Simulation summary

We ran ωB97X-D3(BJ) on the gas-phase ligand exchange InF3 + SiH3N(CH3)2 → In(N(CH3)2)F2 + SiH3F and found that its In-N bond length in the first product (bond formed by the reaction) is 1.97 angstrom, its first-product Mayer bond order for the newly created In–N bond is 1.12, its Hirshfeld partial charge on the In atom of the first product is 0.83 e, its Si-F bond length in the second product (bond formed by the reaction) is 1.61 angstrom, its Mayer's bond order for the new silicon-fluorine bond in the second-listed product is 1.06 and its q_Hirshfeld(Si) in product 2 is 0.43 e.
When a freestanding nanowire (growth direction [0001], diameter 1.5 nm) of Os [No. 194] (longitudinal transport at 300 K, 54 atoms per period) is calculated with PBEsol on rescaled r2SCAN geometries (remark: not checked against measurements; functionals differ widely on its moments; the k-mesh may miscount a channel), the Sharvin conductance is 21.1 G₀, the ballistic conductance per unit cross-sectional area is 0.936 ×10¹⁵ S/m², the ballistic conductance per unit area normalised by its bulk value is 0.648, the fraction of bulk conductivity at the same constant scattering time is 0.232 and the relative contribution of the majority spin channel to the total ballistic conductance is 47 %.
We ran DFT (LDA) on anatase-phase TiO2 doped with 1 Ti-site and 1 interstitial Be per 16-formula-unit cell (stress-free P1 cell, most stable atomic arrangement found, axes from the ideal anatase lattice (a ≤ b), evaluated for a single domain at 0 K with strain clamped) (remark: the same calculation in r2SCAN+rVV10 missed its lab check; the cell is polar, so this may be a frozen ferroelectric's response) and found that its mean static relative permittivity is 36.2, its εs along a is 36.9, its total (electronic + ionic) dielectric constant along b is 48.4 and its static εr along c is 23.3.
When the reaction Ru(PhEt)(Et-chd·H)* + H2 → RuH(PhEt)(Et-chd·H)* + H* (with that H on an atom that held the fragment) on a-SiO2 (OH coverage 4.1 nm⁻²) after O-H(surf) + Ru(PhEt)(Et-chd)(g) → O-Ru(PhEt)(Et-chd·H)(surf) (at a gas pressure of 10 Pa, in a 1.45 nm² simulation cell) is calculated with transition-state theory on HSE06-D3(BJ)//r2SCAN+rVV10 (remark: not checked against measurements; a lower path may exist; one patch of a glass that a learned potential made; other bonds change too; the precursor's own reaction is doubtful; the saddle may be that of another motion; the slab has a lower form; with estimated vibrations), the log10(k/s⁻¹) from the adsorbed state at 250 °C is 5.8.
When an ordered monolayer of the thiol C6H6S (R-SH → RS* + ½ H2, R = phenyl) on bare Cu(100) (3.94 molecules per nm², 2 per cell) is calculated with BEEF-vdW on rev-vdW-DF2 geometries (remark: not checked against measurements), the bare-surface work function Φ0 is 4.75 eV.
We ran rev-vdW-DF2//r2SCAN+rVV10 on HfCl4 adsorbed on a full inhibitor layer of 1,2,4-triazole (bound by triazole + NH2* → C2H2N3* + NH3; 3.4 per nm²) on a-Si3N4 with an areal density of 4.3 per nm² for NH2 and 4.3 per nm² for NH (1.16 nm² supercell) (remark: not checked against measurements; one patch of a glass that a learned potential made; the slab has a lower form) and found that its molecular adsorption energy, E(surface + molecule) − E(surface) − E(molecule) is -1.35 eV.
We ran DLPNO-CCSD(T)/CBS//B3LYP-D4 plus ωB97M-V/SMD solvation on the aqueous cleavage of the Si-Si bond of SiH(SiH3)(OH)-SiH3 (a cluster model of silicon) by water (3 further explicit waters, in pure water, an alternative to the lowest path found, direct path with no adduct) (remark: this method missed its lab check) and found that its Gibbs free energy barrier at 25 °C (largest rise from the reactants or any preceding minimum) is 118.4 kJ mol⁻¹.
When the reaction Ru(PhEt)(chd)* → Ru(cyclo[CH2CHCHCHCHCH])(PhEt)* + H* on Ru(0001) precovered with 3.8 NH per nm² (1.59 nm² cell, PhEt: ethylbenzene, chd: 1,3-cyclohexadiene) is calculated with RPBE//rev-vdW-DF2, the TS energy shift, covered minus clean surface, gas-referenced is 0.81 eV.
When the gas-phase reaction GeCl2(NHMe2) → GeCl2 + HNMe2 is calculated with r2SCAN-D4//PBE0-D3(BJ) (remark: not checked against measurements), the bond dissociation enthalpy at 298 K is 115.2 kJ mol⁻¹.
We ran r2SCAN+rVV10//rev-vdW-DF2 on the bond scission of adsorbed SiH3Br that gives SiH2Br* and H* on molybdenum (110) (remark: the same calculation in rev-vdW-DF2 missed its lab check; it probably has a faster way to split; no saddle was found on the path) and found that its forward barrier on the proposed reaction coordinate, measured from the adsorbed reactant is 0.00 eV and its Ea,app along the proposed path (gas-phase reactant as reference) is -2.87 eV.
When the aqueous species Fe(C6H5O7)(OH)(H2O)2⁻ (octahedral, sextet, ligand bound by 1 alcohol O and 2 carboxyl O, protonated at carboxyl O; ligand, in any protonation state: citrate) is calculated with B3LYP-D4/C-PCM with 12 explicit outer waters, the mean bond length from Fe to the ligand's alcohol O is 1.961 Å, the average Fe–O bond distance for coordinated carboxy groups is 2.080 angstrom, the mean Fe–O(hydroxo) distance is 1.929 angstrom, the mean bond length ⟨Fe–Ow⟩ is 2.096 angstrom, the number of solute–outer water hydrogen bonds with the solute as donor is 5 and the number of solute–outer water hydrogen bonds with the solute as acceptor is 7.
We ran LAK on r2SCAN geometries on an In atom (neighbours O at 2.12, 2.16, 2.19, 2.24, 2.25 and 2.27 Å; nearest metal Ga at 3.29 Å; 4.89 Å from the defect) at an O vacancy (charge +1; the missing O was bonded to 2 In and 2 Ga; nearest metals Ga at 1.8 Å, Ga at 2.2 Å, In at 2.5 Å, In at 2.6 Å and In at 3.6 Å) in amorphous In-Ga oxide (In:Ga = 3:1) (remark: not checked against measurements; a learned potential made the glass; it may ionize in a larger cell; the isotropic part lacks core polarization; this form is never the stable one in HSE06) and found that its isotropic hyperfine constant A_iso of ¹¹⁵In is 107 MHz, its ¹¹⁵In hyperfine coupling tensor principal component (smallest in magnitude) is 104 MHz, its ¹¹⁵In HFCC (intermediate-magnitude principal component) is 104 MHz and its ¹¹⁵In hyperfine coupling tensor principal component (largest in magnitude) is 112 MHz.
We ran r2SCAN + T-matrix and Boltzmann transport on interstitial Cu in beta-Ga2O3 [C2/m] (charge +1, no free-carrier scattering, 1e20 defects/cm³) (remark: this method missed its lab check on dopants that give free carriers; the defect's scattering is probably a little low) and found that its mean phonon scattering rate at 1.5 THz due solely to defect-induced IFC changes is 1.4 ns⁻¹, its mean phonon scattering rate at 2 THz due solely to defect-induced IFC changes is 5.1 ns⁻¹, its mean phonon scattering rate at 3 THz due solely to defect-induced IFC changes is 57 ns⁻¹, its mean phonon scattering rate at 4 THz due solely to defect-induced IFC changes is 67 ns⁻¹ and its mean phonon scattering rate at 6 THz due solely to defect-induced IFC changes is 80 ns⁻¹.
When interstitial Cu (Cu_i) diffusion in θ-Al2O3 [No. 12] (path: the lowest for long-range travel along one line, charge +1) is calculated with DFT-HSE06 (remark: not checked against measurements), the ΔP_min, lowest principal value of the transition-state elastic dipole tensor less the orientational average of the ground-state one (P > 0 for expansion) is -0.9 eV, the middle eigenvalue of ΔP = P_saddle − ⟨P_ground state⟩, with ⟨ ⟩ the average over orientations (positive for lattice expansion) is -0.8 eV and the max. principal value of the migration dipole tensor, transition state minus orientational average of the ground state (> 0 for expansion) is 0.0 eV.
We ran B2GP-PLYP-D3(BJ)//ωB97X-D3(BJ) on gaseous Ti(MeCp)Cl3 (name: trichloro(methylcyclopentadienyl)titanium) (remark: not checked against measurements) and found that its IP_vert is 9.41 eV, its adiabatic ionisation potential (AIP) is 8.99 eV, its VEA is 1.32 eV, its adiabatic electron affinity (EA_a) is 1.82 eV and its vertical photodetachment energy of the anion is 2.10 eV.
When the reaction HfCl4 → HfCl3* + Cl* at a full inhibitor layer of bis(dimethylamino)dimethylsilane (bound by SiMe2(NMe2)2 + H* → SiC4H12N* + C2H7N; 1.7 per nm²) on amorphous HfO2 with 6.7 OH per nm² (1.19 nm² cell, gas at 10 Pa) is calculated with transition-state theory on HSE06-D3(BJ)//r2SCAN+rVV10 (remark: not checked against measurements; includes a rearrangement of the surface; one patch of a glass that a learned potential made; the product can fall back, so it assumes a further step that takes 1 s; with estimated vibrations), the lg(r_net / s⁻¹) per site, competing pathways excluded, T = 150 °C is -10.9, the lg(r_net / s⁻¹) per site, competing pathways excluded, T = 250 °C is -8.6 and the lg(r_net / s⁻¹) per site, competing pathways excluded, T = 350 °C is -7.0.